Simulation summary

formula & symmetry & system & experiment & theory & remark & result \\
\hline
cubic perovskite cesium lead iodide & - & - & - & r²SCAN & - & mass density 4.703 g cm⁻³; mean nearest-neighbor separation 3.431 Å; average distance from Pb to its 6 nearest neighbors 3.169 Å \\
double perovskite strontium magnesium tungstate & I4/m, no. 87 & (1 0 0) face, 5.6 Å slab & - & LDA & doubtful: it includes the strain energy of another functional's geometry & surface energy σ 1.48 J/m² \\
Ge2Si4C & Cm, no. 8 & - & - & PBE+D3 & - & density of states within about 0.4 eV of the Fermi energy 0.061 states/eV per atom \\
NiFe & R-3m, no. 166 & (11-20) face, 5.0 Å slab & - & PBE & - & density of states within about 0.2 eV of the Fermi energy 1.103 states/eV per atom; near-E_F spin polarization -66.17 %; maximum atom-resolved spin moment 2.979 Bohr magnetons \\
Hg2SeTe & P3m1 & (11-20) surface, 8.8 Å film & - & HSEsol & - & E_vac − E_CBM 4.25 eV \\
ordered Mg0.25Cd0.5Zn0.25Se & R3m, no. 160 & As on the Se site (next to 3 Cd and 1 Mg), 6.25% As doping & - & PBEsol & doubtful: the moment doesn't fit the electron count, so bands are partly filled on this k-mesh & total magnetic moment per cell 0.555 Bohr magnetons; maximum atom-resolved spin moment 0.138 Bohr magnetons \\
gahnite (zinc aluminate) & - & Mg on the Zn site, substituted fraction x = 1/4 & - & PBE & - & computed widest DOS gap near the Fermi level E_F 4.497 eV; computed E_gap (HOMO-LUMO) 4.497 eV \\
BiSb3Se3Te3 & Cm, no. 8 & Cl on the Se site (next to 6 Sb), substituted fraction x = 1/9 & - & HSEsol & - & computed E_gap (HOMO-LUMO) 0.000 eV \\
potassium tetrafluoroaluminate & I-4m2, no. 119 & (1 0 0) face, 18.3 Å slab & - & PBE & - & surface energy σ 0.16 J/m² \\
B4 magnesium oxide & - & neutral Cu interstitial, 36-atom simulation cell, O-rich chemical potentials & - & r²SCAN & - & defect formation enthalpy ΔH_f 5.80 eV \\
Sn3ZnO4 & Pmm2, no. 25 & - & - & PBE+D3(BJ) & - & formation energy from the elements -1.24 eV per atom \\
Sr3Zn6Sb5As & P31m, no. 157 & - & - & PBEsol & - & formation energy from the elements -0.49 eV per atom \\
diamond cubic Si & Fd-3m & (110) surface, 9.7 Å film, hydrogen-capped & bulk Si (diamond, Fd-3m): smallest direct gap = 3.4 eV (approximate) & r²SCAN & - & computed minimum direct band gap 1.303 eV \\
YIn2AlO6 & R3 & - & - & PBEsol & - & a-axis length 5.415 Å; cell parameter along the c axis 13.90 Å \\
ZrPtS2Se2 & P3m1, no. 156 & - & - & LAK & - & density of states within about 0.4 eV of the Fermi energy 0.066 states/eV per atom \\
Co2Pd & P-3m1 & (11-20) surface, 6.6 Å film & - & r²SCAN & - & magnetic moment per atom 1.41 Bohr magnetons per atom \\